Simulation summary

zirconium molybdenum chromium carbide Zr2Mo2CrC5 (space group R3m, rhombohedral), -1% uniaxial strain along [0001]
functional: DFT (r2SCAN)
average Poisson strain: 0.249 %